Simulation summary

When the Ti_{i}^0 defect in Hf3S4Se4Ti (space group P-3m1, trigonal) (pure-element reservoirs, 36-atom supercell) is calculated with HSE06+D3(BJ) (remark: doubtful: it includes the strain energy of another functional's geometry), the E_f is -0.9 eV.
We ran DFT-LDA on Nb3S3Se3Ta (space group Pm, monoclinic) and found that its computed energy band gap is 0.0 eV.